Within r2SCAN+rVV10, the reaction O-H* + MoO2Cl2 → O-MoO2Cl* + HCl at a full inhibitor layer of aniline (bound by aniline + OH* → C6H6N* + H2O; 4.2 per nm²), less one molecule per cell, on amorphous HfO2 surface bearing 6.7 OH groups per nm² (cell footprint 1.19 nm²) (remark: not checked against measurements; a higher saddle may lie on the way; one patch of a glass that a learned potential made) is found to have a transition-state energy relative to the separated reactants of -0.03 eV, a surface reaction barrier starting from the adsorbed state of 1.26 eV and a ΔE‡ shift of the TS level by the inhibitor (inhibited − uninhibited, best site on each) of 1.09 eV.
The reaction MoCl5 → MoCl4* + Cl* at a full inhibitor layer of trimethoxy(propyl)silane (bound by Si(nPr)(OMe)3 → SiC5H13O2* + CH2O* + ½ H2; 2.0 per nm²), less one molecule per cell, on clean W(110) (cell footprint 1.48 nm²) was studied in rev-vdW-DF2//r2SCAN+rVV10 (remark: not checked against measurements; from a constrained structure, not a true saddle; other bonds change too; the reference layer relaxed to a lower form), where its transition-state energy relative to the separated reactants equals -5.74 eV and its ΔE‡ shift of the TS level by the inhibitor (inhibited − uninhibited, best site on each) equals 0.40 eV.
The reaction Hf(OtBu)4 → Hf(OtBu)3* + OtBu* (Hf(OtBu)4 = tetrakis(tert-butoxo)hafnium) at a full inhibitor layer of 3-hexyne (bound by hexyne → C6H9* + ½ H2; 2.7 per nm²) on clean Cu(111) (cell footprint 1.48 nm²) was studied in r2SCAN+rVV10 (remark: not checked against measurements; a higher saddle may lie on the way; an unconfirmed saddle), where its transition-state energy relative to the separated reactants equals 2.79 eV, its surface reaction barrier starting from the adsorbed state equals 3.84 eV and its ΔE‡ shift of the TS level by the inhibitor (inhibited − uninhibited, best site on each) equals 3.82 eV.
Within optB88-vdW//r2SCAN+rVV10, the reaction O-H* + HfCl4 → O-HfCl3* + HCl at a full inhibitor layer of ethanol (bound by EtOH + OH* → C2H5O* + H2O; 5.6 per nm²), less one molecule per cell, on Cu2O(100) with 5.6 bridging OH per nm² (a model of copper's native oxide) (1.43 nm² cell) (remark: not checked against measurements) is found to have a transition-state energy relative to the separated reactants of -0.08 eV, a surface reaction barrier starting from the adsorbed state of 0.82 eV, a ΔE‡ shift of the TS level by the inhibitor (inhibited − uninhibited, best site on each) of 0.61 eV, an E(adsorbed products) − E(separated reactants) of -0.47 eV and a reaction energy from the separated reactants to the separated products of -0.22 eV.
Within rev-vdW-DF2//r2SCAN+rVV10, the reaction [C4H7O]* + Ru(chd)(CO)3 → [C4H7O]Ru(chd)(CO)2* + CO (Ru(chd)(CO)3 = tricarbonyl(1,3-cyclohexadiene)ruthenium) at a full inhibitor layer of butanal (bound by butanal → C4H7O* + ½ H2; 5.6 per nm²), less one molecule per cell, on bare TiN(100) (1.78 nm² cell) (remark: not checked against measurements) is found to have a transition-state energy relative to the separated reactants of 2.30 eV, an E(adsorbed products) − E(separated reactants) of 1.31 eV and a reaction energy from the separated reactants to the separated products of 1.39 eV.
The reaction O-H* + SiH3Cl → O-SiH3* + HCl on amorphous SiO2 surface bearing 4.1 OH groups per nm² (cell footprint 1.45 nm²) was studied in optB88-vdW//r2SCAN+rVV10 (remark: r2SCAN+rVV10 missed its lab check on barriers; one patch of a glass that a learned potential made; the reference surface relaxed to a lower form; the slab has a lower form), where its transition-state energy relative to the separated reactants equals 0.41 eV.
The reaction Hf(NMe2)4 → Hf(NMe2)3* + NMe2* (Hf(NMe2)4 = tetrakis(dimethylamido)hafnium) at a full inhibitor layer of butylphosphonic acid (bound by BuPO3H2 → PC4H10O3* + ½ H2; 5.9 per nm²), less one molecule per cell, on bare Mo(110) (1.54 nm² cell) was studied in rev-vdW-DF2//r2SCAN+rVV10 (remark: not checked against measurements; a structure isn't fully relaxed; a surface atom is drawn up, over an unknown barrier; from a constrained structure, not a true saddle; the inhibitors move aside, over an unknown barrier; the reference layer relaxed to a lower form), where its transition-state energy relative to the separated reactants equals 9.18 eV, its surface reaction barrier starting from the adsorbed state equals 9.68 eV and its ΔE‡ shift of the TS level by the inhibitor (inhibited − uninhibited, best site on each) equals 11.93 eV.
The reaction Ru(EtCp)2 → C14H17Ru* + H* (by C-H scission; Ru(EtCp)2 = bis(ethylcyclopentadienyl)ruthenium) at a full inhibitor layer of hexamethyldisilazane (bound by SiMe3(NHSiMe3) → Si2C6H18N* + ½ H2; 1.9 per nm²) on clean Ru(0001) (cell footprint 1.57 nm²) was studied in optB88-vdW//r2SCAN+rVV10 (remark: not checked against measurements), where its transition-state energy relative to the separated reactants equals 0.43 eV, its surface reaction barrier starting from the adsorbed state equals 1.34 eV, its ΔE‡ shift of the TS level by the inhibitor (inhibited − uninhibited, best site on each) equals 2.10 eV and its E(adsorbed products) − E(separated reactants) equals 0.04 eV.
The reaction [C2H3O2]* + WCl5 → Cl* + [C2H3O2]WCl4* at a full inhibitor layer of acetic acid (bound by AcOH + OH* → C2H3O2* + H2O; 5.4 per nm²) on amorphous Al2O3 with 7.2 OH per nm² (1.11 nm² cell) was studied in HSE06-D3(BJ)//r2SCAN+rVV10 (remark: not checked against measurements; from a constrained structure, not a true saddle; one patch of a glass that a learned potential made; the reference layer relaxed to a lower form; the slab has a lower form), where its transition-state energy relative to the separated reactants equals 0.93 eV and its surface reaction barrier starting from the adsorbed state equals 2.37 eV.
The reaction Si-C + CH3OH → Si-OCH3 + H-C of one molecule with one Si-C bond in hydrogenated amorphous silicon carbonitride (SiCN:H) with 39% H (modelled as Si36N22C28H54) (lowest found in a search over such bonds) was studied in rev-vdW-DF2 on r2SCAN+rVV10 geometries (remark: barely checked against measurements; the glass is a bond-switching model; probably about 0.2 eV too low, to judge by coupled cluster on molecules), where its energy of the transition state with respect to the separated reactants (free molecule and glass) equals 0.42 eV.
The reaction N-H* + MoCl5 → N-MoCl4* + HCl at a full inhibitor layer of acetic acid (bound by AcOH + NH2* → C2H3O2* + NH3; 4.3 per nm²) on a-Si3N4 with 4.3 NH2/nm² and 4.3 NH/nm² (cell footprint 1.16 nm²) was studied in optB88-vdW//r2SCAN+rVV10 (remark: not checked against measurements; a higher saddle may lie on the way; from a constrained structure, not a true saddle; its edge-sharing tetrahedra may be unusually reactive; one patch of a glass that a learned potential made; the slab has a lower form), where its transition-state energy relative to the separated reactants equals -0.45 eV, its surface reaction barrier starting from the adsorbed state equals 0.45 eV and its ΔE‡ shift of the TS level by the inhibitor (inhibited − uninhibited, best site on each) equals 0.57 eV.
The reaction O-H* + SiH3(NiPr2) → O-SiH3* + HNiPr2 (first ligand exchange) on hydroxylated wurtzite ZnO(0001), with 5.6 bridging OH per nm² (1.08 nm² cell) was studied in rev-vdW-DF2//r2SCAN+rVV10 (remark: r2SCAN+rVV10 missed its lab check on barriers; a barrierless path may exist; the polar slab has an unscreened field), where its transition-state energy relative to the separated reactants equals -1.04 eV and its activation energy of the reverse reaction starting from the adsorbed products equals 0.08 eV.